According to ωB97M-V/SMD//B3LYP-D4, the intermediate species in Si–N bond rupture through attack of H2F3⁻ on Si(CH3)(OH)2-NHSiH3 (a molecular model of SiCN) in aqueous medium (3 further explicit waters, etchant at 1 mol/L, associative path; at this point: adduct) has a WBI(Si–N_leaving) of 0.36, a partial charge on the central Si from IAO population analysis of 1.80 e, a leaving N atom charge (IAO) of -0.95 e and a WBI of the newly formed Si–F bond of 0.50.
At the ωB97M-V/SMD//B3LYP-D4 level, the intermediate in the aqueous cleavage of the Si-N bond of Si(OH)3-N(SiH3)2 (a cluster model of silicon nitride) by acetic acid (3 further explicit waters, etchant at 1 mol/L, associative path; at this point: adduct) shows a WBI(Si–N_leaving) of 0.39, a partial charge on the central Si from IAO population analysis of 1.84 e and a leaving N atom charge (IAO) of -1.10 e.
At the ωB97M-V/SMD//B3LYP-D4 level, the first transition structure in the reaction where the OH⁻ anion cleaves the Si–N bond of Si(OH)3–NHSiH3 (a molecular model of silicon nitride) in water (2 further explicit waters, etchant at 1 mol/L, associative path; at this point: Si-O forms) shows a WBI(Si–N_leaving) of 0.75, a partial charge on the central Si from IAO population analysis of 1.85 e, a leaving N atom charge (IAO) of -1.20 e and a Wiberg bond index (WBI) for the incipient Si–O bond of 0.20.
According to ωB97M-V/SMD//B3LYP-D4, the fourth transition state in the aqueous cleavage of the Si-N bond of Si(OH)2-NH in the ring Si(OH)2NH(SiH2NH) (a cluster model of silicon nitride) by water (helped by H3PO4) (3 further explicit waters, etchant at 1 mol/L, associative path; at this point: H transfer) has a WBI(Si–N_leaving) of 0.39, a partial charge on the central Si from IAO population analysis of 1.79 e and a leaving N atom charge (IAO) of -0.95 e.
At the ωB97M-V/SMD//B3LYP-D4 level, the fourth intermediate in the aqueous cleavage of the Si-N bond of SiF3-NHSiH3 (a cluster model of silicon nitride) by H3PO4 (4 further explicit waters, etchant at 1 mol/L, associative path; at this point: adduct) shows a WBI(Si–N_leaving) of 0.43, a partial charge on the central Si from IAO population analysis of 1.93 e and a leaving N atom charge (IAO) of -0.93 e.
At the ωB97M-V/SMD//B3LYP-D4 level, the fifth transition state in the aqueous cleavage of the Si-N bond of Si(NH2)2F-N(SiH3)2 (a cluster model of silicon nitride) by water (helped by NH3) (3 further explicit waters, etchant at 1 mol/L, associative path; at this point: Si-O forms) shows a WBI(Si–N_leaving) of 0.67, a partial charge on the central Si from IAO population analysis of 1.82 e, a leaving N atom charge (IAO) of -1.34 e and a Wiberg bond index (WBI) for the incipient Si–O bond of 0.10.
According to ωB97M-V/SMD//B3LYP-D4, the fourth intermediate in the aqueous cleavage of the Si-N bond of Si(CH3)(NH2)2-NHSiH3 (a cluster model of SiCN) by HF2⁻ with NH4⁺ (3 further explicit waters, etchant at 1 mol/L, its parts already together, associative path; at this point: adduct) has a WBI(Si–N_leaving) of 0.45, a partial charge on the central Si from IAO population analysis of 1.74 e and a leaving N atom charge (IAO) of -0.95 e.
At the ωB97M-V/SMD//B3LYP-D4 level, the third intermediate in the aqueous cleavage of the Si-N bond of Si(CH3)(NH2)2-NHSiH3 (a cluster model of SiCN) by HF with HCl (3 further explicit waters, etchant at 1 mol/L, its parts already together, associative path; at this point: adduct) shows a WBI(Si–N_leaving) of 0.46, a partial charge on the central Si from IAO population analysis of 1.72 e, a leaving N atom charge (IAO) of -0.95 e and a WBI of the newly formed Si–F bond of 0.57.
At the ωB97M-V/SMD//B3LYP-D4 level, the first intermediate on the water route, promoted by H3PO4, for aqueous cleavage of the Si–N bond of Si(NH2)3–NHBH2 (cluster model of SiBN) (3 further explicit waters, etchant at 1 mol/L, associative path; at this point: adduct) shows a WBI(Si–N_leaving) of 0.70, a partial charge on the central Si from IAO population analysis of 1.73 e, a leaving N atom charge (IAO) of -0.94 e and a WBI of the newly formed Si–O bond of 0.41.
According to ωB97M-V/SMD//B3LYP-D4, INT2 on the aqueous-phase pathway for Si–N bond breaking by HF in the SiF3-N(SiH3)2 cluster model of silicon nitride (1 further explicit water, etchant at 1 mol/L, associative path; at this point: adduct) has a WBI(Si–N_leaving) of 0.46, a partial charge on the central Si from IAO population analysis of 2.06 e and a leaving N atom charge (IAO) of -1.12 e.
According to ωB97M-V/SMD//B3LYP-D4, SiF3-NHSiF3 (silicon nitride cluster model) + HF2⁻ in water at the first intermediate of Si-N cleavage (3 further explicit waters, etchant at 1 mol/L, associative path; at this point: adduct) has a WBI(Si–N_leaving) of 0.71, a partial charge on the central Si from IAO population analysis of 2.00 e, a leaving N atom charge (IAO) of -1.23 e and a WBI of the newly formed Si–O bond of 0.58.
According to ωB97M-V/SMD//B3LYP-D4, the first transition structure in the reaction where the HF2⁻ anion cleaves the Si–N bond of Si(OH)3–NH2 (a molecular model of silicon nitride) in water (6 further explicit waters, etchant at 1 mol/L, associative path; at this point: Si-F forms) has a WBI(Si–N_leaving) of 0.51, a partial charge on the central Si from IAO population analysis of 1.90 e, a leaving N atom charge (IAO) of -0.79 e and a Wiberg bond index (WBI) for the incipient Si–F bond of 0.15.
At the ωB97M-V/SMD//B3LYP-D4 level, the aqueous first transition state for F⁻ cleavage of the Si-N linkage in Si(OH)3-NHSiH3, a cluster representing silicon nitride (4 further explicit waters, etchant at 1 mol/L, associative path; at this point: Si-F forms) shows a WBI(Si–N_leaving) of 0.77, a partial charge on the central Si from IAO population analysis of 1.85 e, a leaving N atom charge (IAO) of -1.19 e and a Wiberg bond index (WBI) for the incipient Si–F bond of 0.22.
At the ωB97M-V/SMD//B3LYP-D4 level, the third intermediate in the aqueous cleavage of the Si-N bond of SiF3-N(SiH3)2 (a cluster model of silicon nitride) by acetic acid (3 further explicit waters, etchant at 1 mol/L, associative path; at this point: adduct) shows a WBI(Si–N_leaving) of 0.44, a partial charge on the central Si from IAO population analysis of 1.99 e, a leaving N atom charge (IAO) of -1.11 e and a WBI of the newly formed Si–O bond of 0.75.
At the ωB97M-V/SMD//B3LYP-D4 level, the second transition state in the aqueous cleavage of the Si-N bond of Si(SiH3)3-NHSiH3 (a cluster model of silicon-rich nitride) by water (3 further explicit waters, in pure water, associative path; at this point: Si-N breaks and H transfer) shows a WBI(Si–N_leaving) of 0.65, a partial charge on the central Si from IAO population analysis of 0.67 e and a leaving N atom charge (IAO) of -1.05 e.
According to ωB97M-V/SMD//B3LYP-D4, the second intermediate in the aqueous cleavage of the Si-N bond of Si(NH2)3-NH2 (a cluster model of silicon nitride) by HF (1 further explicit water, etchant at 1 mol/L, associative path; at this point: adduct) has a WBI(Si–N_leaving) of 0.38, a partial charge on the central Si from IAO population analysis of 1.77 e, a leaving N atom charge (IAO) of -0.77 e and a WBI of the newly formed Si–F bond of 0.48.